{"compound": "Be-Ge co-doped wurtzite AlN with 25% Be and 25% Ge on the cation sites", "system": "stress-free, one quasi-random Al24Be12Ge12N48 cell, single domain", "method": "DFT-PBEsol", "remark": "the same calculation in r2SCAN+rVV10 missed its lab check", "piezoelectric charge coefficient (d33) [pm/V]": 3.5, "piezoelectric charge coefficient (d31) [pm/V]": -1.5, "piezoelectric charge coefficient (d15) [pm/V]": -2.2, "d33,f with in-plane substrate clamping, along c [pm/V]": 2.78}
{"compound": "amorphous oxide with a metal composition of In:Ga:Zn = 2:1:2", "system": "O atom (bonded to 2 In and 2 Ga; 3.51 Å from the defect) at interstitial H (charge +1; as a hydroxyl; nearest metals In at 2.5 Å, Ga at 2.7 Å, In at 2.7 Å, In at 2.9 Å and Ga at 2.9 Å)", "method": "DFT-r2SCAN", "remark": "not checked against measurements; a learned potential made the glass; without the cell's charged background, about 0.2 eV higher per unit of positive charge; with the core hole its sign may differ", "O 1s XPS binding energy shift (initial-state approximation) referenced to the mean of all O sites in the defect-free film [eV]": 0.33, "initial-state chemical shift of the O 1s XPS binding energy from the same atom's defect-free value [eV]": 0.21}
{"compound": "5-layer stack of WS2 in AbA CaC BcB AbA BaB stacking", "system": "sites lettered from the bottom, anions in capitals", "method": "r2SCAN+rVV10", "interlayer gap d between layers 1 and 2 from the bottom, measured between facing atomic planes [Å]": 3.128, "interlayer gap d between layers 2 and 3 from the bottom, measured between facing atomic planes [Å]": 3.118, "interlayer gap d between layers 3 and 4 from the bottom, measured between facing atomic planes [Å]": 3.118, "interlayer gap d between layers 4 and 5 from the bottom, measured between facing atomic planes [Å]": 3.136}
{"compound": "tetragonal (P42/nmc) Hf0.5Zr0.5O2 with Ti on 6.25% of the cation sites", "system": "clamped to the polar phase's (111) plane at +2% biaxial strain, in its own lowest orientation, one quasi-random Hf15Zr15Ti2O64 cell", "method": "r2SCAN+rVV10", "remark": "the tetragonal cell is distorted, and is tetragonal only on average", "effective coordination number of titanium": 5.0, "mean Ti bond length [Å]": 1.932, "effective coordination number of hafnium": 6.1, "mean Hf bond length [Å]": 2.108, "effective coordination number of zirconium": 6.6, "mean Zr bond length [Å]": 2.152}
{"compound": "phosphosilicate glass with one P to eight Si (modelled as Si32P4O74)", "system": "one triplet O2 molecule, at one cell's lowest site, centred 2.73 Å from the nearest atom of the undisturbed glass, closest contact O to O 2.78 Å", "method": "r2SCAN+rVV10", "remark": "not checked against measurements; the glass is a bond-switching model; the search can miss sites where the gas takes an electron or reacts", "E_sol (vs. free gas, < 0 if bound) [eV]": -0.28, "vibrational zero-point contribution to the solution energy E_sol [eV]": 0.03}
{"compound": "solution-phase reaction HF + SiH(OSiH3)3 → SiHF(OSiH3)2 + SiH3(OH) (solvent: water)", "system": "undissociated molecules at 1 mol/L in pure water, no explicit solvent", "method": "r2SCAN-D4/SMD//B3LYP-D4", "remark": "checked against only a few measurements; the continuum hydrates HF too weakly", "G(products) − G(reactants) at 25 °C [kJ/mol]": -30.1}
{"compound": "β-Si3N4(0001) (NH2: 6.0 nm⁻², NH: 6.0 nm⁻²)", "system": "band of the rock of NH2 bonded to Si (one mode per cell) at the reacting site after the step N-MoCl4* + NH3 → N-MoCl3(NH2)* + HCl (earlier: MoCl5 binds at N-H and loses Cl as HCl; one surface proton had also moved), 1.5 nm² cell", "method": "r2SCAN+rVV10", "remark": "such values missed their lab check in r2SCAN+rVV10; the product may have lower forms; less sure, as it couples to atoms that were held", "harmonic frequency [cm⁻¹]": 863, "harmonic frequency of the deuterated isotopologue (D replacing H) [cm⁻¹]": 652}
{"compound": "a-HfO2 with 6.7 F/nm²", "system": "ligand transfer F* + Hhfac → hfac* + HF, which hands hfac to a top Hf atom (originally bonded to 5 F and 1 O), 1.19 nm² cell", "method": "rev-vdW-DF2//r2SCAN+rVV10", "remark": "not checked against measurements; one patch of a glass that a learned potential made; the surface is metastable, as it has a lower form", "E_ads before reaction (negative = bound) [eV]": -1.06, "reaction energy ΔE = E(separated products) − E(separated reactants) [eV]": -0.30, "reaction energy from the separated reactants to the adsorbed products, before desorption [eV]": -0.14, "energy of the desorbed gaseous product relative to its adsorbed state [eV]": -0.16, "ΔE (separated reactants → separated products, most stable surface structure found) [eV]": -0.20}
{"compound": "AlN(0001) with 75% NH2 and 25% NH3 on the top-layer Al sites", "system": "C atom (in C5HF6O2, which has no bond to the surface; bonded to O and 2 C; one of 2 alike) of reacted hexafluoroacetylacetone (enol) (split into C5HF6O2 (with no bond to the surface) and H (on N)), coverage 1.00 per nm²", "method": "HSE06 ΔSCF on r2SCAN+rVV10 geometries", "remark": "not checked against measurements; the slab has an unscreened polarization field; other products may be lower", "C 1s BE shift from the C site in an isolated Hhfac molecule coordinated to O and 2 C (adjacent non-hydrogen atoms at 1.23, 1.43 and 1.54 Å) [eV]": -3.60}
{"compound": "near-interfacial V_O in an amorphous HfO2/InGaZnO4 bilayer, both layers amorphous", "system": "0.1 Å into the amorphous InGaZnO4 from interface 2, total charge +2, reaction: H in the O vacancy + H on a nearby anion → the vacancy + H2", "method": "DFT-HSE06", "remark": "one path at one site in one model; the reactants have a lower arrangement; not checked against measurements", "activation energy of the forward reaction [eV]": 0.73, "reaction energy ΔE_r (E_FS − E_IS) [eV]": 0.60}
{"compound": "CsCl-type PtSc", "system": "r2SCAN structure", "method": "DFT-HSE06", "remark": "the lattice has imaginary phonons at 295 K in one or more functionals", "ballistic conductance per unit area across the (001) plane [×10¹⁵ S/m²]": 0.851, "ballistic conductance per unit area across the (110) plane [×10¹⁵ S/m²]": 1.01, "ballistic conductance per unit area across the (111) plane [×10¹⁵ S/m²]": 1.10}
{"compound": "V_O in amorphous In-Ga-Zn-O (In:Ga:Zn = 5:1:6 at. ratio)", "system": "162-atom sample no. 7", "method": "HSE06 (relaxed in HSE06) + transition-state theory with r2SCAN prefactors", "remark": "a learned potential made the glass; not checked against measurements; the highest saddle's energy is only estimated; corrected for the glass's own relaxation", "Arrhenius activation energy of the defect diffusivity (q = +2, 100–400 °C) [eV]": 1.30, "base-10 logarithm of the diffusivity prefactor D_0 in cm²/s in the +2 charge state, 100–400 °C": -1.5}